First-principles data

| Compound | Space group | System | Method | Result |
|---|---|---|---|---|
| orthorhombic CdTa₂O₆ (cadmium tantalum oxide) | Imm2, orthorhombic | cell parameters taken from ZnTa₂O₆ | r²SCAN | mean nearest-neighbor separation 1.947 Å; average nearest-neighbor distance at the 5-coordinate Cd site 2.231 Å |
| monoclinic Ga₂TaNbO₈ (gallium tantalum niobium oxide) | P2, monoclinic | - | GGA-PBEsol | modulus of rigidity (Hill average) 83.90 GPa; Young's modulus E in the Hill approximation 221.9 GPa; Poisson's ratio (Hill) 0.322; vL (polycrystal) 6.730 km s⁻¹; speed of sound (shear waves, polycrystal) 3.446 km s⁻¹ |
| tetragonal Ta₈AlGaGe₂ (tantalum aluminum gallium germanide) | P422, tetragonal | under biaxial strain of -2.4% in the (001) plane | r²SCAN | cell volume per atom 16.4 Å³/atom |
| tetragonal CsCaP (cesium calcium phosphide) | P4/nmm, tetragonal | (001) plane strained biaxially by +1%, remaining dimensions unchanged | optB88-vdW | ΔE vs. the undeformed cell 1.365 meV/atom; average in-plane stress (tensile positive) 0.612 GPa |